Calculated properties

a-InGaZnO₄ (low density, 4.75 g/cc), O atom (bonded to 2 In and 1 Zn; 3.89 Å from the defect) at an O vacancy holding one H (charge +1; as H on metal; the missing O was bonded to 2 In and 1 Ga; nearest metals Ga at 1.7 Å, In at 2.1 Å, Zn at 3.3 Å, In at 3.4 Å and In at 3.6 Å) by r2SCAN (remark: such values missed their lab check; a learned potential made the glass; includes a lasting rearrangement of the glass) -> ¹⁷O QCC (C_Q) 5.47 MHz, electric field gradient asymmetry parameter 0.51